1. hexagonal FeInO$_{3}$: PBEsol+DMFT at 600 K, paramagnetic largest equal-time local moment along one axis in DMFT 4.71 μ_B, largest long-lived local moment of the paramagnet along a single axis from dynamical mean-field theory 4.7 μ_B, E$_{g}$ (DMFT, paramagnetic) 2.8 eV
2. colquiriite-type LiCaCrF$_{6}$: PBEsol+DMFT at 600 K, paramagnetic largest equal-time local moment along one axis in DMFT 3.01 μ_B, largest long-lived local moment of the paramagnet along a single axis from dynamical mean-field theory 2.9 μ_B, E$_{g}$ (DMFT, paramagnetic) 5.0 eV
3. CoTeO$_{3}$ in No. 62: PBEsol+DMFT at 600 K, paramagnetic largest equal-time local moment along one axis in DMFT 2.90 μ_B, largest long-lived local moment of the paramagnet along a single axis from dynamical mean-field theory 2.9 μ_B, E$_{g}$ (DMFT, paramagnetic) 3.7 eV
4. double perovskite barium manganese tungstate in No. 225: PBEsol+DMFT at 600 K, paramagnetic largest equal-time local moment along one axis in DMFT 4.82 μ_B, largest long-lived local moment of the paramagnet along a single axis from dynamical mean-field theory 4.8 μ_B, E$_{g}$ (DMFT, paramagnetic) 2.5 eV
5. MnSeO$_{4}$ in No. 63: PBEsol+DMFT at 600 K, paramagnetic largest equal-time local moment along one axis in DMFT 4.86 μ_B, largest long-lived local moment of the paramagnet along a single axis from dynamical mean-field theory 4.8 μ_B
6. TmCrTeO$_{6}$ in No. 163: PBEsol+DMFT at 600 K, paramagnetic (remark: 4f moments left out; 4f levels left out) largest equal-time local moment along one axis in DMFT 3.07 μ_B, largest long-lived local moment of the paramagnet along a single axis from dynamical mean-field theory 2.9 μ_B, E$_{g}$ (DMFT, paramagnetic) 3.1 eV
7. Mn2Te3O8 in C2/c: PBEsol+DMFT at 600 K, paramagnetic largest equal-time local moment along one axis in DMFT 4.87 μ_B, largest long-lived local moment of the paramagnet along a single axis from dynamical mean-field theory 4.9 μ_B, E$_{g}$ (DMFT, paramagnetic) 3.5 eV
8. Rb$_{2}$CrBr$_{4}$ in No. 123: PBEsol+DMFT at 600 K, paramagnetic largest equal-time local moment along one axis in DMFT 4.10 μ_B, largest long-lived local moment of the paramagnet along a single axis from dynamical mean-field theory 4.0 μ_B, E$_{g}$ (DMFT, paramagnetic) 2.1 eV
9. Na3Fe2SbO6 in C2/m: PBEsol+DMFT at 600 K, paramagnetic largest equal-time local moment along one axis in DMFT 3.89 μ_B, largest long-lived local moment of the paramagnet along a single axis from dynamical mean-field theory 3.9 μ_B, E$_{g}$ (DMFT, paramagnetic) 1.7 eV
10. YCrTeO$_{6}$ in No. 163: PBEsol+DMFT at 600 K, paramagnetic largest equal-time local moment along one axis in DMFT 3.07 μ_B, largest long-lived local moment of the paramagnet along a single axis from dynamical mean-field theory 2.9 μ_B, E$_{g}$ (DMFT, paramagnetic) 3.1 eV
11. NaMn7O12 in Im-3: PBEsol+DMFT at 600 K, paramagnetic largest equal-time local moment along one axis in DMFT 4.03 μ_B, largest long-lived local moment of the paramagnet along a single axis from dynamical mean-field theory 3.9 μ_B, DMFT gap in the paramagnetic phase 0.0 eV
12. CsZnCoF$_{6}$ in No. 74: PBEsol+DMFT at 600 K, paramagnetic largest equal-time local moment along one axis in DMFT 3.83 μ_B, largest long-lived local moment of the paramagnet along a single axis from dynamical mean-field theory 3.8 μ_B, E$_{g}$ (DMFT, paramagnetic) 3.9 eV